crystal	case	method	remark	initial-state Ga 2p BE shift vs. the perfect crystal (avg. of 3 atoms, 2.8 Å from defect center) [eV]	initial-state Ga 2p BE shift vs. the perfect crystal (avg. of 2 atoms, 4.2 Å from defect center) [eV]	initial-state Ga 2p BE shift vs. the perfect crystal (avg. of 3 atoms, 5.1 Å from defect center) [eV]
zinc-blende GaAs	Zn incorporated on the Ga sublattice neighboring O incorporated on the As sublattice, charge state 0	r2SCAN meta-GGA	such values missed their lab check, which had only other elements; one k-point can split like atoms by about 0.3 eV	0.62	-0.09	-0.08